* Sc₄Pd₂Ga (R3̄m): r²SCAN Sc 3d contribution to N(E_F) in states per eV per Sc atom 1.07, Pd 4d contribution to N(E_F) in states per eV per Pd atom 0.19, Ga 4s contribution to N(E_F) in states per eV per Ga atom 0.051, Ga 4p contribution to N(E_F) in states per eV per Ga atom 0.26